First-principles data

magnesium hexafluorotitanate (MgTiF6) [No. 225], Cu(Mg) defect, 1 in 8 by r2SCAN+D3(BJ)-ATM → substitutional energy 6.82 eV
Ti5Sb3 [P63/mcm], W substituting for Ti (8-fold site), 1 in 20 by r²SCAN → density of electronic states g(E) within roughly 0.4 eV on either side of the Fermi level 0.752 states/eV per atom, spin polarisation of the electronic states near the Fermi level 13.25 %, net spin magnetic moment per cell 6.921 μB, largest local magnetic moment (spin contribution) 0.567 μB
In2B2As3Sb [No. 8] by r2SCAN+SOC → density of electronic states g(E) within roughly 0.4 eV on either side of the Fermi level 0.141 states/eV per atom
Ti6Ga2As [No. 189], Li(Ga) defect, 16.7% Li by GGA-PBEsol → density of electronic states g(E) within roughly 0.4 eV on either side of the Fermi level 0.996 states/eV per atom
MgTa2N4 [Cmcm], neutral Ta vacancy, 42-atom cell by GGA-PBEsol (remark: doubtful: the moment doesn't fit the electron count, so bands are partly filled on this k-mesh) → net spin magnetic moment per cell 2.104 μB, largest local magnetic moment (spin contribution) 0.869 μB
dizirconium silicide (Zr2Si) [No. 140] by r²SCAN → density of electronic states g(E) within roughly 0.4 eV on either side of the Fermi level 0.517 states/eV per atom
Fe7Ir(100) [No. 139], 4.0 Å film by HSE → density of electronic states g(E) within roughly 0.2 eV on either side of the Fermi level 0.380 states/eV per atom, spin polarisation of the electronic states near the Fermi level -51.38 %, largest local magnetic moment (spin contribution) 3.330 μB
Y2NiZn [P4/mmm], (110) surface, 7.2 Å film by HSE (remark: doubtful: it includes the strain energy of another functional's geometry) → surface energy 1.18 J m⁻²
In5N3As2(11-20) [No. 166], 3.5 Å film by GGA-PBEsol → surface energy 0.42 J m⁻²
Sc2BiSbTe6 [No. 8] by TASK → computed lowest direct band-gap energy E_dir 1.324 eV
NbTi2Mo2S10 [No. 8], V(Ti)^{×} defect (site 2 of 2), 30-atom cell by GFN1-xTB (tight binding) (remark: doubtful: the cell, or its vacuum, may be too small for this result) → density of electronic states g(E) within roughly 0.4 eV on either side of the Fermi level 0.630 states/eV per atom
InSn [No. 187] by r²SCAN (remark: doubtful: the k-mesh, or the interpolation on it, may be too coarse) → unit cell dimension a 3.262 Å, c 5.797 Å
ZrCu5Al7 [C2], neutral Cu-on-Al antisite (next to 6 Al and 4 Cu), 26-atom cell by GGA-PBEsol → density of electronic states g(E) within roughly 0.4 eV on either side of the Fermi level 0.269 states/eV per atom
Ba3RuCu2O9 [P-3m1], neutral H interstitial, 30-atom cell by r²SCAN (remark: doubtful) → density of electronic states g(E) within roughly 0.4 eV on either side of the Fermi level 0.343 states/eV per atom, spin polarisation of the electronic states near the Fermi level 59.44 %, net spin magnetic moment per cell 4.639 μB, largest local magnetic moment (spin contribution) 1.188 μB
Ni3In2Se2 [No. 166], Fe(Ni) defect, 1 in 12 by r²SCAN → substitutional energy 0.49 eV
Sc3Ti3Zn7 [No. 160] by MACE-MPA-0 (machine-learned potential) → volume 16.8 A^3/atom
palladium silicide (Pd2Si) [No. 225] by vdW-DF3-opt2 → density of electronic states g(E) within roughly 0.2 eV on either side of the Fermi level 0.582 states/eV per atom, mean magnitude of the group velocity on the Fermi surface 5.530 10⁵ m/s
Ba2Ag(101) [No. 139], 11.7 Å film by N12 → computed E_gap 0.00 eV
Cd4ZnSTe4 [R3m] by r²SCAN → unit cell dimension a 4.475 Å, c 55.02 Å
Mg2CuInS4(100) [No. 121], 14.0 Å film by HSE → mean nearest-neighbour distance 2.394 Å, vertical distance between the film's topmost and bottommost nuclei 14.06 Å, smallest interatomic separation 2.133 Å
ordered HfS0.5Se1.5 [No. 10], freestanding sheet, 2 layers by r2SCAN+D3(BJ) → ionisation energy 5.99 eV
Cu6As2PS7 [No. 9], middle pair by r²SCAN → shortest P–P distance 5.279 Å
ordered ScOCl0.5Br0.5 [No. 25] by N12 (remark: doubtful: it includes the strain energy of another functional's geometry) → E_form -2.80 eV per atom
chalcopyrite silver indium selenide(110) [No. 122], 10.7 Å film by r²SCAN → mean nearest-neighbour distance 2.576 Å, vertical distance between the film's topmost and bottommost nuclei 9.740 Å, smallest interatomic separation 2.495 Å
scandium nickel borocarbide (ScNi2B2C) [No. 139] by PBEsol+DMFT → maximum PM-phase persistent d-shell moment 0.050 μB, instantaneous d-shell moment (maximum over sites) 1.041 μB, effective mass enhancement 1.145
ordered In0.25Ga0.25Al0.5Sb [No. 82], Si(In) defect, 1 in 5 by r²SCAN → unit cell dimension a 6.246 Å, c 12.52 Å, mean distance between the dopant and its 4 nearest neighbours 2.646 Å, ΔV_atom/V_atom -0.283 %
Ti3Au3Zn3AlGa2 [No. 2] by GGA-PBEsol → bulk modulus 135 GPa
CoPt2Cu(110) [No. 123], 3.8 Å film by r²SCAN → computed E_gap 0.00 eV
Sr4MoAlO8 [No. 65], Al(i)^{×} defect, 28-atom cell by GGA-PBEsol (remark: doubtful: differences from other cells or methods may come from unequal k-meshes, smearings or other settings) → largest local magnetic moment (spin contribution) 1.321 μB
Ti4Nb3(110) [No. 139], 4.6 Å film by HISS (remark: doubtful: it includes the strain energy of another functional's geometry) → surface energy 2.09 J m⁻²
ScAl5N6 [No. 156], V(Al)^{×} defect (site 3 of 5), 48-atom cell by r2SCAN+D3(BJ) → net spin magnetic moment per cell 3 μB, largest local magnetic moment (spin contribution) 0.608 μB
Cs2OsO2F4 [No. 12] by SOGGA11-X → computed E_LUMO − E_HOMO 5.650 eV